{"formula": "TiNi", "sg": "Cmcm", "case": "on the lattice of ZrNi", "xc": "PBE", "D(E) averaged from about 0.2 eV below to about 0.2 eV above E_F [states/eV per atom]": 0.957, "average Fermi velocity [10⁵ m/s]": 2.127}
{"formula": "Nb₂VB₆", "sg": "No. 166", "xc": "PBEsol", "D(E) averaged from about 0.4 eV below to about 0.4 eV above E_F [states/eV per atom]": 0.393, "Voigt–Reuss–Hill shear modulus [GPa]": 223.2, "Young's modulus (Voigt–Reuss–Hill average) [GPa]": 536.0, "highest Γ-point phonon frequency of the simulation cell [1/cm]": 870.1, "mixing energy relative to NbB₂ and VB₂ in the P6/mmm structure [meV/atom]": 29.16, "Poisson's ratio (Voigt–Reuss–Hill average)": 0.201}